Calculated properties

formula, symmetry, method, Ag–Te nearest-neighbor distance [Å], Lu–Te nearest-neighbor distance [Å], Cs–Te nearest-neighbor distance [Å]
CsLuAgTe3, Cmcm, r²SCAN+rVV10, 2.75, 3.01, 3.83